At the harmonic transition-state theory on rev-vdW-DF2 level, the reaction Ru(CH2CHCHCH2)(PhEt)* + O* → Ru(CH2CHCHCH)(PhEt)* + OH* on Ru(10-15) precovered with 5.9 O per nm² (1.69 nm² cell, PhEt: ethylbenzene) (remark: this method missed its lab check on clean surfaces' barriers; the layer rearranges into a higher form than its reference, and a lower one may exist; the search may have missed a lower arrangement of the layer; may be too fast, as any rise to the separated fragments isn't counted) shows a log10 of the forward rate coefficient in s⁻¹ per surface site at 200 °C, for unit coverages of the reactants of 1.2, a log10 of the forward rate coefficient in s⁻¹ per surface site at 300 °C, for unit coverages of the reactants of 3.2 and a log10 of the forward rate coefficient in s⁻¹ per surface site at 400 °C, for unit coverages of the reactants of 4.6.

At the harmonic transition-state theory on optB88-vdW//rev-vdW-DF2 level, the elementary step Al(acac)(CH3)2* → Al(acac)(CH3)* + CH3* on the rhodium (100) surface (acac: acetylacetonate) (remark: the same calculation in rev-vdW-DF2 missed its lab check on barriers) shows a log10 kf(200 °C) in s⁻¹ of 9.9, a log10 kf(300 °C) in s⁻¹ of 10.3, a log10 kf(400 °C) in s⁻¹ of 10.6, a lg(k_rev/s⁻¹) at 300 °C, site-normalised, unit coverages of 5.2 and a log₁₀ of the surface reaction probability per collision from the gas phase at 300 °C of 0.0.

At the harmonic transition-state theory on r2SCAN+rVV10//rev-vdW-DF2 level, the reaction MoCp2Cl2* → Mo(cyclo[CCHCHCHCH])CpCl2* + H* on Mo(110) precovered with 14.3 Zn per nm² (surface cell area 1.75 nm²) (remark: the same calculation in rev-vdW-DF2 missed its lab check on clean surfaces' barriers; the barrier may be too high, as the path starts above the reactants' lowest state; may be too fast, as any rise to the separated fragments isn't counted) shows a log10 kf(200 °C) in s⁻¹ of 2.7, a log10 kf(300 °C) in s⁻¹ of 4.4, a log10 kf(400 °C) in s⁻¹ of 5.6 and a log₁₀ of the surface reaction probability per collision from the gas phase at 300 °C of -0.2.

At the harmonic transition-state theory on RPBE//rev-vdW-DF2 level, the reaction Ir(acac)(CO)2* → Ir(acac)(CO)* + CO* on Ir(211) precovered with 7.7 CO per nm² (1.82 nm² cell, acac: acetylacetonate) (remark: an adsorbed state may be short-lived; it may split as it lands; may be too fast, as any rise to the separated fragments isn't counted; the reactant is unbound in this method, so this means little) shows a log10 kf(200 °C) in s⁻¹ of 11.3, a log10 kf(300 °C) in s⁻¹ of 11.6 and a log10 kf(400 °C) in s⁻¹ of 11.8.

According to harmonic transition-state theory on rev-vdW-DF2, the elementary step cyclo[C(CC)CHCHCHCH]* → cyclo[C(CC)CCHCHCH]* + H* on the Al/Ru-terminated RuAl(110) surface (remark: this method missed its lab check on barriers) has a log10 kf(200 °C) in s⁻¹ of 8.2, a log10 kf(300 °C) in s⁻¹ of 9.1, a log10 kf(400 °C) in s⁻¹ of 9.7 and a lg(k_rev/s⁻¹) at 300 °C, site-normalised, unit coverages of 8.3.